Simulation summary

We ran HSE06 on the CdO3SnZn(010) surface (space group #11) (slab thickness = 4.4 Å) (remark: doubtful) and found that its calculated minimum vertical band gap is 2.741 eV.
When Al(Ga) in GaPd5Y (space group #123) (sublattice concentration 1/4) is calculated with r2SCAN, the density of states N(E) averaged over approximately EF ± 0.4 eV is 0.351 states/eV per atom.
We ran RS-DDH on Pd(W) in BaO4W (space group #15) (sublattice concentration 1/4) and found that its calculated highest occupied to lowest unoccupied eigenvalue gap is 3.727 eV.
We ran rVV10 on HfTiTe6 (space group P1) and found that its avg. distance from Ti to its 8 NNs is 2.975 angstrom.
When neutral V(Pd) in Ag3Pd (space group #194) (24-atom host supercell, Pd-rich regime) is calculated with r2SCAN, the defect formation enthalpy ΔHf is 1.0 eV.
We ran r2SCAN on Cu5Ge (space group #65) and found that its E_form is 0.0 eV per atom.
When W(Hf) (18-fold site) in Hf2Ni12P7 (space group #174) (sublattice concentration 1/4) is calculated with r2SCAN+SOC (remark: doubtful: it includes the strain energy of another functional's geometry), the substitution energy is 3.6 eV.
We ran HSE06 on the PoZr(10-10) surface (space group #194) (slab thickness = 9.8 Å) and found that its density of states N(E) averaged over approximately EF ± 0.2 eV is 0.447 states/eV per atom.
When Si(Ge) in FeGeRuTi (space group #216) (sublattice concentration 1/8) is calculated with r2SCAN, the a-axis length is 5.896 angstrom, the ⟨dNN⟩ (dopant site, 8-fold coordination) is 2.525 angstrom and the ΔV_atom/V_atom is -0.536 %.
We ran HSE06 on the ordered CoGa0.2Al0.8(110) surface (space group #123) (slab thickness = 8.0 Å) (remark: doubtful: it includes the strain energy of another functional's geometry) and found that its surface energy σ is 2.4 J/m^2.
When neutral V(O) (next to 1 Bi and 1 Sc) in BiO3Sc (space group #2) (30-atom supercell, elemental reference states) is calculated with MACE-MPA-0 (machine-learned potential), the defect formation enthalpy ΔHf is 3.6 eV.
When Cs5H4Br (space group C2/m) is calculated with PBEsol, the Debye temperature (elastic) is 134.7 K.
When Ga(Ge) (4-fold site) in Ca2Ge3Pd4Sn (space group #21) (sublattice concentration 1/9) is calculated with PBEsol, the substitution energy is -0.3 eV.
When S(F) in F6PdSr (space group #148) (sublattice concentration 1/24) is calculated with HSE06, the calculated widest DOS gap near the Fermi level EF is 2.135 eV, the calculated highest occupied to lowest unoccupied eigenvalue gap is 2.135 eV, the net magnetic moment of the simulation cell (spin only) is 1 μ_B and the maximum local spin moment is 0.627 μ_B.
When the (10-10) surface of LiTl2TiCl6 (space group P-3m1) (11.9 Å film) is calculated with r2SCAN, the surface energy σ is 0.1 J/m^2.
When As2SSc6 (space group #12) is calculated with PET-OMAD-S (machine-learned potential), the incompressibility is 79 GPa.